First-principles data

According to r²SCAN+rVV10, the band of the rock of GeH3 bonded to Ge (4 modes per cell) at the reacting site after the step Ge2H6(g) → GeH3* + GeH3* (at neighbouring atoms of two dimers in one row (bare Ge and bare Ge)) on otherwise H-passivated Si(001)-(2×1) surface (2.4 nm² surface cell) (remark: the product may have lower forms) has a harmonic vibrational frequency of the band's lowest mode of 452 cm^-1 and an upper end of the band's harmonic frequency range of 469 cm^-1.
At the r²SCAN+rVV10 level, the band of the antisymmetric deformation of CH3 bonded to N (mixed with the antisymmetric deformation of CH3 bonded to C; 4 modes per cell) at the reacting site after the step O-H* + Mo(NtBu)2(NMe2)2 → O-Mo(NtBu)2(NMe2)* + HNMe2 on OH-terminated α-cristobalite SiO₂(101) with 4.9 single Si-OH groups per nm² (1.6 nm² surface cell) (remark: such values missed their lab check in r2SCAN+rVV10; the product may have lower forms) shows a harmonic vibrational frequency of the band's lowest mode of 1458 cm^-1 and an upper end of the band's harmonic frequency range of 1495 cm^-1.